r2SCAN+rVV10 predicts that a rearranged form of bare C54-TiSi2(001), after adsorbing 5.1 F per nm² (1.57 nm² cell) (remark: a rebuilt layer, which a real surface needn't reach; from a provisional projection) has a mean ICOHP per F–Ti bond, added F with 1 Ti neighbours of -6.11 eV and an ICOBI bond index of the F–Ti bonds, averaged over added F with Ti coordination number 1 of 0.86.